Calculated properties

According to HSE06-D3(BJ) on r2SCAN+rVV10 geometries, one HF molecule on free-standing monolayer 1H-MoS2 with one Mo vacancy (physisorbed) has a calculated gap between the filled and empty levels at Γ (in a periodic sheet of 80 atoms) of 0.89 eV.
At the transition-state theory on rev-vdW-DF2//r2SCAN+rVV10 level, the reaction [C2H3N3]* + Ru(tmm)(CO)3 → [C2H3N3]Ru(tmm)(CO)2* + CO (Ru(tmm)(CO)3 = tricarbonyl(trimethylenemethane)ruthenium) at a full inhibitor layer of 1,2,4-triazole (bound by triazole → C2H3N3*; 3.8 per nm²) on bare Ru(0001) (1.57 nm² cell, gas at 10 Pa) (remark: not checked against measurements; from a constrained structure, not a true saddle; the separated products may be too high; with estimated vibrations) shows a log10 of the net rate per site in s⁻¹, ignoring competing reactions (150 °C) of -15.1, a log10 of the net rate per site in s⁻¹, ignoring competing reactions (250 °C) of -12.5 and a log10 of the net rate per site in s⁻¹, ignoring competing reactions (350 °C) of -10.6.
At the B3LYP-D4/C-PCM with no outer waters level, [Co(C2O4)(H2O)4]+ in aqueous media (octahedral, singlet, ligand bound by 2 carboxyl O; ligand, in any protonation state: oxalate) shows a O-H bond length of the most positive H of 0.975 Å, a zero-point energy of 345.6 kJ/mol and a coordination number of Co of 6.
According to HSE06 (relaxed in HSE06), interstitial O in amorphous In-Ga-O with an In/Ga atomic ratio of 2/1 (averaged over sites) (remark: a learned potential made the glass; not checked against measurements, and a related check on crystals missed) has an effective correlation energy U of -0.98 eV.
At the HSE06 ΔSCF on r2SCAN+rVV10 geometries level, a C atom (in C3H7O; bonded to 3 H and C; C-C 1.54 Å) of reacted iPrOH (split into C3H7O (on Al) and H (on N)) on bare AlN(10-10) (coverage 1.08 per nm²) (remark: not checked against measurements; other products may be lower) shows a core-level C 1s binding-energy shift (relative to C bonded to 3 H and C in gaseous iPrOH) of -0.95 eV.
At the ωB97M-V//r2SCAN+rVV10 level, the reaction N-Hf(NH2)(NMe2)2* + NH3 → N-Hf(NH2)2(NMe2)* + HNMe2 (co-reactant's ligand exchange; following N-H* + Hf(NMe2)4 → N-Hf(NMe2)3* + HNMe2 and then N-Hf(NMe2)3* + NH3 → N-Hf(NH2)(NMe2)2* + HNMe2; the grafted Hf is bonded to one NH and one NH2 of the surface) on β-Si3N4(0001) surface with 6.0 NH2/nm² and 6.0 NH/nm² (in-plane supercell area 1.50 nm²) (remark: not checked against measurements) shows an adsorption energy before reaction (negative if bound) of -0.56 eV, a reaction energy (from the separated reactants to the separated products) of 0.36 eV, a reaction energy (from the separated reactants to the separated products, at the best site found) of 0.13 eV, a reaction energy (from the separated reactants to the adsorbed products, before desorption) of -0.17 eV and a desorption energy of the gaseous product of 0.53 eV.
According to r2SCAN on PBEsol geometries, Rh on Mo's site at the 1/2⟨111⟩ screw dislocation in molybdenum (Im-3m) (b = 1/2⟨111⟩, ξ ∥ ⟨111⟩, defect repeated periodically every 8.1 Å along the line) (remark: this method missed its lab check in other metals) has a binding energy to the dislocation (positive if they attract) of 0.86 eV.
At the r2SCAN on r2SCAN+rVV10 geometries level, one HF molecule in amorphous silicon oxyfluoride (SiOF) whose F atomic fraction is 7% (represented by Si36F8O68) (diffusion bottleneck of a single cell, in an Si6O6 ring, centered 2.26 Å from the closest atom of the guest-free glass, closest contact d(H–O) = 1.56 Å) (remark: not checked against measurements; the glass is a bond-switching model) shows a barrier to permeation (highest point of the easiest path through the glass, relative to the free gas) of 0.19 eV and a barrier to diffusion (highest point of the easiest path through the glass, relative to the lowest site) of 0.58 eV.
According to r2SCAN with HSE06 band edges, a tungsten interstitial defect in cubic cadmium monosulfide (F-43m) (best-case growth conditions for incorporation, μ_W = 0 eV with the elemental standard state as zero) (remark: a lower state may be missing; an unsure finite-size correction; not checked against measurements) has a formation energy with Fermi level at valence band top (charge +5) of 0.67 eV, a formation energy with Fermi level at valence band top (charge +4) of 0.18 eV and a formation energy with Fermi level at valence band top (charge +3) of 1.14 eV.
According to r2SCAN+rVV10, the etch step (*O)2Si(OH)2 + HF(g) + H2O(g) → (*O)SiF(OH)2 + *OH + H2O(g) (HF breaking the Si-O back bond, with H2O as the proton's relay) on silanol-terminated alpha-quartz SiO2 (0001) surface, 9.7 OH nm⁻², all geminal (1.44 nm² slab cell) (remark: not checked against measurements; a better way to the gas may need less) has a desorption energy of the gaseous product of 0.68 eV.
According to DFT-r2SCAN, the coincidence interface of Al(111) with Ti(0001) (13:12 surface unit cells, twist angle 16.1°, in-plane strain in Ti of 0.2% and 0.2%) (remark: not checked against measurements; an idealized interface; a lower structure may exist; the misfit has moved into the conductor) has a work of cleaving inside the Al, leaving its interfacial layer attached of 1.95 J/m².
According to DFT-PBEsol, Zr2Al3 (Fdd2) (geometry optimized at the r²SCAN level, axis convention c < a < b) has a ballistic conductance per area (across the (001) plane) of 0.479 ×10¹⁵ S/m², a ballistic conductance per area (across the (100) plane) of 0.355 ×10¹⁵ S/m², a ballistic conductance per area (across the (010) plane) of 0.295 ×10¹⁵ S/m², a ballistic conductance per area (across the (110) plane) of 0.332 ×10¹⁵ S/m², a ballistic conductance per area (across the (101) plane) of 0.441 ×10¹⁵ S/m² and a ballistic conductance per area (across the (011) plane) of 0.456 ×10¹⁵ S/m².
At the scalar-relativistic MP2 level, a pair of neutral O and Pt atoms in vacuum (lowest-energy state found, with respect to the isolated atoms) (remark: not checked against measurements) shows an interaction energy (0.5 Å apart) of 938.0 eV, an interaction energy (0.6 Å apart) of 508.1 eV and an interaction energy (0.7 Å apart) of 280.5 eV.
According to LAK on r2SCAN geometries, an In atom (bonded to 6 O; to 7 O without the defect; 2.73 Å from the defect) at interstitial H (charge +1; as a hydroxyl; nearest metals Ga at 2.5 Å, Ga at 2.7 Å, In at 2.7 Å, In at 2.7 Å and Ga at 2.8 Å) in In-Ga-O in the amorphous phase (In:Ga at. ratio 1:1) (remark: such values missed their lab check, which had only other elements; a learned potential made the glass) has a quadrupole coupling C_Q of ¹¹⁵In of -180 MHz.
According to DFT-r2SCAN, an O atom (bonded to 1 Ga and 3 Zn; 3.91 Å from the defect) at interstitial H (charge -1; as a hydroxyl; nearest metals Ga at 2.3 Å, Zn at 2.4 Å, Zn at 2.7 Å, Zn at 2.8 Å and In at 3.0 Å) in amorphous In-Ga-Zn oxide (In:Ga:Zn = 1:3:6) (remark: such values missed their lab check; a learned potential made the glass; metals trap two of the electrons, and in HSE06 such forms are almost never as stable as charge +1) has a quadrupole coupling C_Q of ¹⁷O of 3.24 MHz and a field-gradient asymmetry η of 0.78.
According to RPBE//rev-vdW-DF2, SiH3CH3 on the Sc/Si-terminated ScSi(010) surface (c < a < b setting) (remark: the same calculation in rev-vdW-DF2 missed its lab check) has an adsorption energy (negative if bound) of -0.48 eV and a formation energy (against CH4(g), SiH4(g) and H2(g)) of -0.15 eV.
According to vdW-DF2, TiCl4 adsorbed on bare TaC(100) (coverage 0.78 per nm², intact) (remark: the same calculation in r2SCAN+rVV10 missed its lab check) has an adsorption energy (negative if bound) of -3.37 eV.
According to DFT-r2SCAN, an yttrium atom occupying a hafnium lattice site next to a silicon atom occupying a hafnium lattice site in monoclinic hafnium(IV) oxide (P2_1/c) (charge -1, C1 symmetry, local vibrational mode: the 3rd highest of 3, mainly a stretch of O-Si) (remark: its lab check passed, but had no case like this; the structure may be metastable in r2SCAN; may lie within the host's longitudinal optical band) has a harmonic wavenumber of 855 cm-1 and a harmonic wavenumber (³⁰Si in place of ²⁸Si at the defect's Si) of 850 cm-1.
According to r2SCAN + one-dimensional multiphonon theory with HSE06 coupling, a tin-vacancy complex in elemental silicon-I (M_tot = 2 μ_B at q = 0, M_tot = 1 μ_B at q = -1) (remark: it has rearranged away from the named sites; the spin is unsure; other routes probably dominate; such values missed their lab check badly, and real capture can be far faster) has a direct multiphonon capture cross-section at 300 K (electron capture at charge 0) of 2e-20 cm².
According to ωB97X-D3(BJ), the product complex of the gas-phase protolysis Rh(acac)(cod) + HCl → Rh(cod)Cl + Hacac (singlet; Hacac: acetylacetone (enol), acac: acetylacetonate, cod: 1,5-cyclooctadiene) has a H-O distance (bond that the reaction forms) of 1.00 Å and a H-O Mayer bond order (bond that the reaction forms) of 0.90.
At the RPBE level, Co on the Al site at the Σ5 (210)[001] symmetric tilt grain boundary of L1_2 Al3Sc (with 0.89 solute atoms per square nanometre) (remark: not checked against measurements) shows a segregation energy from the same sort of site in bulk Al3Sc (negative if bound) (most stable site) of -0.95 eV.
According to HSE06 on r2SCAN geometries, a Zn atom (bonded to 4 O at 1.88 to 2.06 Å) (the lower in coupling of 2 such) in a-InGaZnO (In:Ga:Zn = 2:1:1) (sample 3, generated by quenching, no defect introduced) (remark: such values missed their lab check; a learned potential made the glass) has a quadrupole coupling C_Q of ⁶⁷Zn of 20.7 MHz.
According to DFT-HSE06, a vacancy of B in BN (F-43m) (charge -2, spin 1/2, about C3v symmetry, nucleus: N with 4 B at 1.56 to 1.59 Å, 2.44 Å from the atom with the most spin, mean of 3 alike) has a principal ¹⁴N hyperfine value (smallest in size) of 5.80 MHz, a principal ¹⁴N hyperfine value (middle in size) of 5.88 MHz, a principal ¹⁴N hyperfine value (largest in size) of 13.5 MHz and a core-polarization part of the isotropic ¹⁴N hyperfine coupling of -2.30 MHz.
According to PBE0-D3(BJ), the gas-phase reaction Mo(NtBu)2(NEt2)2 → Mo(NtBu)2(NEt2) + NEt2 (remark: not checked against measurements) has a bond dissociation enthalpy at 298 K of 305.7 kJ/mol and a reaction entropy at 298 K and 1 bar of 220 J/(mol K).
According to rev-vdW-DF2, θ-CuAl2(001) slab with Al termination and an OH adsorbate layer (slab cell with a surface area of 1.46 nm²) (remark: the surface itself rearranges; lies above a mixture of thinner and denser layers in rev-vdW-DF2) has a work function (5.5 per nm²) of 3.45 eV, a work function (8.2 per nm²) of 3.09 eV and a mean Bader charge per adsorbate (8.2 per nm²) of -0.91 e.
According to r2SCAN+rVV10, a 3-layer stack of InSe in AbbA CaaC AbbA stacking (sites lettered from the bottom, anions in capitals, doped by two symmetric gates, carriers at 300 K, atoms held fixed, steps are vacuum above minus below, each extrapolated to the plane midway between the outermost atoms) (remark: this method missed its lab check) has an electrostatic potential step with 3×10¹³ electrons per cm² of 0.0 mV.
At the r2SCAN+rVV10 level, one He atom in hydrogen-free silicon oxycarbide glass with 9 atomic percent carbon (simulated as Si42C10O64) (deepest energy well in a single cell, centered 3.01 Å from the closest atom of the undisturbed matrix, with a closest contact of 3.01 Å between He and O) (remark: not checked against measurements; the glass is a bond-switching model) shows a solution energy (from the free gas, negative if bound) of -0.04 eV and a zero-point correction to the solution energy of 0.02 eV.
According to DFT-r2SCAN, Sc on Si's site at the extrinsic stacking fault on (111) in carborundum (F-43m) (q = -1) has a Bader charge of Sc (on the site nearest the fault plane) of 1.75 e, a distance from Sc to its nearest atom (on the site nearest the fault plane) of 2.107 Å, a Bader charge of Sc (far from the fault) of 1.73 e and a distance from Sc to its nearest atom (far from the fault) of 2.102 Å.
At the DFT-r2SCAN level, a Zn atom (bonded to 3 O; to 4 O without the defect; 3.97 Å from the defect) at interstitial H (charge -1; as a hydroxyl; nearest metals Ga at 2.3 Å, In at 2.4 Å, Ga at 2.4 Å, Ga at 2.6 Å and In at 3.0 Å) in amorphous InGaZnO4 (remark: not checked against measurements; a learned potential made the glass; metals trap two of the electrons, and in HSE06 such forms are almost never as stable as charge +1; includes a lasting rearrangement of the glass; without the cell's charged background, about 0.2 eV higher per unit of positive charge; with the core hole its sign may differ) shows an initial-state Zn 1s binding-energy shift (relative to its element's mean in the defect-free film) of 0.40 eV and an initial-state Zn 1s binding-energy shift (relative to the same atom without the defect) of 0.20 eV.
According to r2SCAN+rVV10, a freestanding (001)-oriented Hf0.5Zr0.5O2 thin film 6 cation layers thick, cut from the ferroelectric orthorhombic Pca2_1 phase (polar axis c, Hf and Zr in alternate planes, with 1 × (O²⁻ added on the positive face and O²⁻ taken off on the negative face) per 26 Å² cell, faces named by its polarization as cut) (remark: not checked against measurements; the film left that phase as it relaxed, and what it became depends on the search) has an excess energy per surface area (mean of both faces, relative to the crystal) of 1.779 J/m², an energy relative to the bulk monoclinic (P21/c) phase of 528.8 meV per cation and a vacuum level at the polarization's positive face minus that at its negative face of 0.00 eV.
At the DD-RSH-CAM level, a carbon interstitial defect in tetragonal barium metatitanate (P4mm) (remark: the perfect host is probably unstable at 0 K; a lower state may be missing; this method missed its lab check) shows a highest stable charge of 4 e.
At the ωB97M-V/SMD//B3LYP-D4 with 12 explicit outer waters level, aqueous [Au(C2H9N2)(OH)]⁺ (linear, singlet, ligand bound by 1 amine N, protonated at amine N; ligand, in any protonation state: ethylenediamine) shows a total intrinsic atomic orbital charge on the outer waters of 0.08 e.